Calculated properties

BH3 on the (111) surface of rhodium precovered with 4.0 chlorine atoms per nm², 1.01 nm² surface supercell; rev-vdW-DF2; shortest adsorbate-to-substrate B–Rh bond distance: 2.12 angstrom; shortest adsorbate-to-substrate H–Rh bond distance: 1.82 angstrom; d_B–H of the adsorbed species: 1.31 angstrom